Calculated properties

[SevenNet-l3i5 (machine-learned potential)] SnIn4GeSi2O14 [Cm, No. 8]: transverse speed of sound in a polycrystal = 2.931 km/s, elastic Debye temperature = 412.2 K
[GGA-PBEsol] Na2Ag2SeTe [P4mm]: lattice constant a = 4.344 Å, lattice constant c = 7.310 Å, density = 5.636 g/cm³, mean distance to the nearest neighbour = 2.882 Å, mean distance from Se to its 9 nearest neighbours = 2.954 Å
[revPBE] AuPd, (001)-oriented film, approx. thickness: 12 Å, orientation: {111} (parent cubic basis): work function = 5.1 eV
[PW91] niobium(IV) sulfide, nanosheet: work function = 6.1 eV
[GGA-PBE] YGaO3 [R-3c, No. 167]: mean electronic relative permittivity = 4.636, long-wavelength refractive index (mean over directions) = 2.153, birefringence (extraordinary less ordinary index) = -0.081
[GGA-PBE] Mo3NaSe3 [P63/m, No. 176], potassium substitutional on sodium, substitution level 1/4: lattice constant a = 8.972 Å, lattice constant c = 4.513 Å, mean distance from the doped site to its 12 nearest neighbours = 3.518 Å, change in volume per atom = 2.979 %
[GGA-PBEsol] SnPbTe2 [P4/mmm, No. 123], bismuth substitutional on tellurium (next to 2 Pb and 4 Sn), substitution level 1/16: substitution energy = 1.1 eV
[r²SCAN+D3(BJ)] trigonal tellurium [P3221, No. 154]: lattice constant a = 4.465 Å, lattice constant c = 5.940 Å; vs lab value: a = 4.45, c = 5.9 Å (hexagonal)
[GGA-PBEsol] CdCuS2 [P3m1], (11-20) surface, 7.6 Å film: surface energy = 0.4 J/m2
[GGA-PBEsol] Zn2CdMgS4 [R3m, No. 160]: lattice constant a = 3.917 Å, lattice constant c = 38.65 Å, density = 3.839 g/cm³, mean distance to the nearest neighbour = 2.362 Å, shortest distance between two atoms = 2.313 Å
[PBE+D3(BJ)] monoclinic AlGaO3, (100) facet, film 17.7 angstroms in thickness: ionization energy = 6.8 eV
[GGA-PBE] WGeSi [I4mm], (110) surface, 13.9 Å film: mean distance to the nearest neighbour = 2.581 Å, distance between the film's outermost nuclei = 12.04 Å, shortest distance between two atoms = 2.499 Å
[GGA-PBEsol] Ca5Ba2 [C2/m, No. 12]: density of states within about 0.2 eV of the Fermi level = 1.367 states/eV per atom
[PBE+D3(BJ)] Ga4Te2SeS [P3m1, No. 156], antimony substitutional on sulfur, substitution level 1/4: lattice constant a = 3.935 Å, lattice constant c = 16.01 Å, mean distance from the doped site to its 3 nearest neighbours = 2.629 Å, change in volume per atom = 1.345 %
[GGA-PBE] Zr7HfN8 [C2/m, No. 12], neutral zirconium-site vacancy (site 4 of 4), vs. pure elements, 32 atoms/cell (remark: doubtful): formation energy = 2.4 eV
[PET-OMat-S (machine-learned potential)] PbSnBa2S4 [P21, No. 4]: bulk modulus = 25 GPa
[PBE+D3(BJ)] gallium monophosphide, neutral gallium antisite on the phosphorus site, supercell of 32 atoms, under phosphorus-rich conditions (remark: doubtful: it includes the strain energy of another functional's geometry): formation energy = 3.6 eV
[PET-OMAD-S (machine-learned potential)] MoHfN2 [P-6m2, No. 187], (11-20) facet, film 4.5 angstroms in thickness: surface energy = 1.8 J/m2
[r²SCAN] Ta2Se8I [I422, No. 97], tellurium substitutional on iodine, substitution level 1/4 (remark: doubtful: it includes the strain energy of another functional's geometry): substitution energy = 1.5 eV
[GGA-PBE] AlGaIn2As4 [Cm, No. 8], (010) facet, film 6.2 angstroms in thickness: ionization energy = 4.9 eV
[r²SCAN] Cd2Pb3Se5 [C2/m, No. 12], (010) facet, film 9.0 angstroms in thickness: mean distance to the nearest neighbour = 2.835 Å, distance between the film's outermost nuclei = 6.189 Å, shortest distance between two atoms = 2.752 Å
[rSCAN] alpha-cristobalite germanium(IV) oxide, (001) facet, film 10.8 angstroms in thickness: computed smallest direct gap = 2.725 eV; vs lab value: bulk GeO2 (rutile, P42/mnm): band gap = 4.68 eV
[WC] TaMoS2Se2 [P3m1, No. 156]: density of states within about 0.4 eV of the Fermi level = 0.355 states/eV per atom
[rev-vdW-DF2] WTaSe4 [P-6m2, No. 187], arsenic substitutional on selenium (next to 3 W), +0.5% equibiaxial strain parallel to (0001), As doping level 6.25% (remark: doubtful): density of states within about 0.4 eV of the Fermi level = 0.481 states/eV per atom